Calculated properties

* RhCo3Pt, thin (11-20)-oriented layer, about 8 Å thick: PBEsol unit-cell edge length a 4.526 Å, unit cell dimension b 10.50 Å, mean nearest-neighbour distance 2.401 Å, vertical height h between the lowest and highest atoms 6.751 Å
* orthorhombic Na3Ca2TaO6 (Fddd, orthorhombic), S dopant on an O site (site 1 of 2), 1 in 12: HSE06 unit-cell edge length a 6.835 Å, unit cell dimension b 9.574 Å, c-axis length 20.01 Å, mean distance between the dopant and the closest atom 2.530 Å, ΔV_atom/V_atom 6.647 %
* rhombohedral RhTeS2 (R-3m, rhombohedral): r2SCAN unit-cell edge length a 3.571 Å, c-axis length 23.01 Å, density 5.774 g cm⁻³, mean nearest-neighbour distance 2.446 Å, shortest interatomic distance 2.376 Å
* monoclinic Pb7SnS6Se2 (P2/m, monoclinic), Cl dopant on a S site (next to 4 Pb and 2 Sn), 1 in 12: r2SCAN unit-cell edge length a 7.463 Å, unit cell dimension b 4.252 Å, c-axis length 14.19 Å, average distance from the dopant site to its 6 nearest neighbors 3.139 Å, ΔV_atom/V_atom 1.895 %
* tetragonal PtS (P42/m, tetragonal), Na dopant on a Pt site (site 1 of 3), 1 in 16: r2SCAN unit-cell edge length a 6.475 Å, c-axis length 6.635 Å, average distance from the dopant site to its 4 nearest neighbors 2.541 Å, ΔV_atom/V_atom 0.993 %
* tetragonal NbSiSb (P4/nmm, tetragonal), Ga dopant on a Sb site, 1 in 8: r2SCAN unit-cell edge length a 3.626 Å, c-axis length 8.240 Å, average distance from the dopant site to its 9 nearest neighbors 2.993 Å, ΔV_atom/V_atom -1.271 %
* tetragonal Cu2SiTe4 (P-42m, tetragonal), Al dopant on a Cu site, 1 in 8: r2SCAN unit-cell edge length a 5.977 Å, c-axis length 5.506 Å, average distance from the dopant site to its 4 nearest neighbors 2.628 Å, ΔV_atom/V_atom 1.485 %
* Zr6RuBi2 (P31m), Hf substituting for Zr (14-fold site), 1 in 18: r2SCAN unit-cell edge length a 7.979 Å, c-axis length 3.679 Å, average distance from the dopant site to its 2 nearest neighbors 2.657 Å, ΔV_atom/V_atom -0.170 %
* monoclinic CaFeO2Cl (C2/m, monoclinic), Sc dopant on a Ca site, 1 in 6: r2SCAN (remark: not the ground state) unit-cell edge length a 10.15 Å, unit cell dimension b 3.779 Å, c-axis length 8.655 Å, average distance from the dopant site to its 3 nearest neighbors 2.024 Å, ΔV_atom/V_atom -1.401 %
* UB2O6, Zn dopant on a B site in a sheet, 1 in 6: PBEsol unit-cell edge length a 4.129 Å, unit cell dimension b 13.18 Å, vertical height h between the lowest and highest atoms 3.710 Å, average distance from the dopant site to its 3 nearest neighbors 1.907 Å, relative variation of the area per atom 2.737 %
* hexagonal La2Ni2GeSi (P-6m2, hexagonal): r2SCAN unit-cell edge length a 4.083 Å, c-axis length 8.698 Å
* Ti4Ta3NbC8 (P-1), S substituting for C (site 4 of 4), 1 in 16: r2SCAN unit-cell edge length a 3.145 Å, unit cell dimension b 5.445 Å, c-axis length 10.40 Å, average distance from the dopant site to its 6 nearest neighbors 2.387 Å, ΔV_atom/V_atom 2.766 %
* rhombohedral PbSnO3 (R-3, rhombohedral), Sb dopant on a Sn site, 1 in 8: r2SCAN unit-cell edge length a 5.444 Å, c-axis length 20.03 Å, average distance from the dopant site to its 6 nearest neighbors 2.054 Å, ΔV_atom/V_atom -1.526 %
* tetragonal RhCo8S8 (I4/mmm, tetragonal), N dopant on a S site (5-fold site), 1 in 16: r2SCAN unit-cell edge length a 6.914 Å, c-axis length 9.793 Å, average distance from the dopant site to its 5 nearest neighbors 2.073 Å, ΔV_atom/V_atom -0.841 %
* monoclinic Cd2Hg2SSe3 (Pm, monoclinic), Te dopant on a Se site (site 1 of 3), 1 in 12: r2SCAN unit-cell edge length a 7.068 Å, unit cell dimension b 4.326 Å, c-axis length 7.494 Å, average distance from the dopant site to its 4 nearest neighbors 2.802 Å, ΔV_atom/V_atom 1.224 %
* triclinic SbAlTe3 (P-1, triclinic): r2SCAN unit-cell edge length a 4.080 Å, unit cell dimension b 8.227 Å, c-axis length 11.02 Å
* orthorhombic Ti5Mo3 (Pmm2, orthorhombic), Mn dopant on a Ti site (site 1 of 4), 1 in 20: r2SCAN unit-cell edge length a 3.163 Å, unit cell dimension b 6.325 Å, c-axis length 6.412 Å, average distance from the dopant site to its 14 nearest neighbors 2.905 Å, ΔV_atom/V_atom -1.916 %
* monoclinic Si3CSn2 (Cm, monoclinic): r2SCAN unit-cell edge length a 12.66 Å, unit cell dimension b 3.869 Å, c-axis length 5.509 Å
* Ni2SbTe3 (P-3m1): r2SCAN unit-cell edge length a 7.721 Å, c-axis length 5.302 Å
* tetragonal Cs2MoOBr5 (I4mm, tetragonal): HSE06 unit-cell edge length a 7.730 Å, c-axis length 10.90 Å, density 3.963 g cm⁻³, mean nearest-neighbour distance 2.667 Å, shortest interatomic distance 1.656 Å
* trigonal Pd2Ge (P31m, trigonal), In dopant on a Pd site (11-fold site), 1 in 18: r2SCAN unit-cell edge length a 6.858 Å, c-axis length 3.372 Å, average distance from the dopant site to its 11 nearest neighbors 2.859 Å, ΔV_atom/V_atom 1.584 %
* tetragonal YRh4Si2 (P42/mnm, tetragonal): r2SCAN unit-cell edge length a 7.593 Å, c-axis length 3.734 Å
* trigonal Ta6CoSn2 (P31m, trigonal), Pb dopant on a Sn site, 1 in 6: r2SCAN unit-cell edge length a 7.373 Å, c-axis length 3.451 Å, average distance from the dopant site to its 9 nearest neighbors 2.898 Å, ΔV_atom/V_atom 0.505 %
* TaGe2 (P3212): r2SCAN unit-cell edge length a 4.971 Å, c-axis length 6.742 Å
* orthorhombic BaCu3O4 (Cmmm, orthorhombic), Gd dopant on a Ba site, 1 in 4: PBEsol unit-cell edge length a 5.455 Å, unit cell dimension b 10.91 Å, c-axis length 3.727 Å, average distance from the dopant site to its 8 nearest neighbors 2.479 Å, ΔV_atom/V_atom -5.776 %
* Hf4AuZnC2 (P-6m2): r2SCAN unit-cell edge length a 3.271 Å, c-axis length 14.10 Å, density 12.71 g cm⁻³, mean nearest-neighbour distance 2.440 Å, shortest interatomic distance 2.266 Å
* monoclinic Mg2Hg3Zn2Te7 (Cm, monoclinic), Sb dopant on a Te site (site 5 of 7), 4.76% Sb: r2SCAN unit-cell edge length a 19.85 Å, unit cell dimension b 4.495 Å, c-axis length 11.11 Å, average distance from the dopant site to its 4 nearest neighbors 2.704 Å, ΔV_atom/V_atom -0.171 %
* trigonal NaLi2LaP2 (P-3m1, trigonal): r2SCAN unit-cell edge length a 4.326 Å, c-axis length 7.109 Å
* tetragonal V6MoFe (P4/mmm, tetragonal): r2SCAN unit-cell edge length a 4.178 Å, c-axis length 5.955 Å
* MgAuZn2 (I-4m2): r2SCAN unit-cell edge length a 4.068 Å, c-axis length 7.676 Å, density 9.204 g cm⁻³, mean nearest-neighbour distance 2.796 Å, shortest interatomic distance 2.796 Å
* tetragonal CoAl2 (P4/mmm, tetragonal), Cd dopant on an Al site, 1 in 16: r2SCAN unit-cell edge length a 4.112 Å, c-axis length 2.641 Å, average distance from the dopant site to its 10 nearest neighbors 2.723 Å, ΔV_atom/V_atom 1.759 %
* rhombohedral Sc4RuInGa2 (R-3m, rhombohedral), Hf dopant on a Sc site (14-fold site), 1 in 16: r2SCAN unit-cell edge length a 4.753 Å, c-axis length 23.18 Å, average distance from the dopant site to its 14 nearest neighbors 3.050 Å, ΔV_atom/V_atom 0.083 %